{"compound": "BeP4Si2Zn", "space_group": "I-4, tetragonal", "method": "DFT-r2SCAN", "theoretical VBM–CBM gap [eV]": 1.6}
{"compound": "Ag3Hg", "space_group": "P63/mmc, hexagonal", "method": "DFT-r2SCAN", "unscreened plasma frequency ω_p from the r²SCAN functional [eV]": 7.75, "ρ(300 K) for 8 nm × 8 nm wire from r2SCAN [uOhm cm]": 16.9, "phonon-limited resistivity at 77 K from the Ziman formula (r2SCAN) [uOhm cm]": 1.16, "electron transport lifetime τ_tr at 300 K (Drude model, r2SCAN) [fs]": 15.3, "phonon-limited temperature coefficient of resistivity α (r2SCAN, 300 K) [% per K]": 0.341, "resistivity ratio of the least conductive to the most conductive direction at the r2SCAN level": 1.29}